First-principles data

Formula  System  Functional  Remark  Conduction band minimum below the vacuum level [eV]
SnO  isolated sheet  HSE06 hybrid DFT  -  2.1
Sn3BaO4  isolated sheet, in the PbSn3O4 lattice  GGA-PBE  doubtful  1.3
InGaSe2  sheet  GGA-PBE  doubtful  4.5
ordered Hf0.4Zr0.2Ti0.4S2  isolated sheet, uniaxial ΔL/L0 = -1% along the in-plane direction orthogonal to a shortest lattice vector  GGA-PBEsol  -  5.6
Bi5SbS9  isolated sheet  GGA-PBEsol  -  5.3
Bi2Te2Se  isolated sheet, +2% equibiaxial in-plane strain  PBE+D3(BJ)  doubtful  5.1
InCuP2Se6  isolated sheet  rVV10  -  4.5
SnMgS2  isolated sheet, +4% uniaxial strain along the shortest lattice vector  GGA-PBE  doubtful  4.7
ordered W0.5Mo0.5Te2  isolated sheet, +2.4% equibiaxial in-plane strain  GGA-PBE  -  4.0
Sb4S3SeTe2  sheet, -1.2% uniaxial strain in its plane, at right angles to a shortest lattice vector  GGA-PBEsol  doubtful  4.5
CrWO6  isolated sheet  GGA-PBEsol  doubtful  8.0
SnS  sheet, on the lattice of SnSe  GGA-PBEsol  -  3.5
ordered WS1.5Se0.5  isolated sheet, uniaxial Δa/a0 = +4% at fixed transverse dimensions, with a the shortest lattice vector  GGA-PBE  doubtful  3.9
SbI3  isolated sheet  PBE+D3(BJ)  -  3.8
Sb2SeTe2  isolated sheet, +0.8% equibiaxial in-plane strain  WC  doubtful  4.3
BiSbSe2Te  isolated sheet, +1.5% equibiaxial in-plane strain  GGA-PBEsol  -  5.0
FeScCl6  isolated sheet  GGA-PBE  -  6.5
Sn3Se4S2  isolated sheet, uniaxial ΔL/L0 = -2% along the in-plane direction orthogonal to a shortest lattice vector  GGA-PBE  -  5.3
ordered In0.5Ga0.5S  isolated sheet  revTPSS  doubtful  4.3
SnSb2Te4  isolated sheet, +1.2% equibiaxial in-plane strain  r2SCAN meta-GGA  -  4.4
WSeTe  isolated sheet, +4.8% equibiaxial in-plane strain  HSE06@PBE  doubtful  4.3
SnBiSbTe4  sheet, +3% uniaxial strain in its plane, at right angles to a shortest lattice vector, other dimensions held  HSE06@PBE  -  4.5
ordered SnGePI0.5Br0.5  isolated sheet, +0.75% equibiaxial in-plane strain  r2SCAN meta-GGA  doubtful: the k-points may have missed a band edge, or a crossing of bands  4.2
ordered InSe0.75S0.25  isolated sheet  DFT-LDA  doubtful  4.9
GeSb2Se4  isolated sheet  DFT-LDA  doubtful  5.1
H2FeO2  isolated sheet, -1% equibiaxial in-plane strain  r2SCAN meta-GGA  -  1.1
CrBr3  sheet, +1% biaxial strain in its plane  GGA-PBE  -  4.8
CdCl2  isolated sheet, +0.8% equibiaxial in-plane strain  GGA-PBEsol  -  4.0
SnPbO2  isolated sheet, uniaxial ΔL/L0 = +1% along the in-plane direction orthogonal to a shortest lattice vector  optB88-vdW  doubtful: the result may have an error that comes from the set-up or the analysis  2.6
WS2  sheet, +3% biaxial strain in its plane  GGA-PBEsol  -  4.3
Bi5SbTe9  sheet, -0.5% biaxial strain in its plane  r2SCAN+rVV10  -  4.2
ordered W0.5Mo0.5S2  isolated sheet  GGA-PBEsol  -  4.0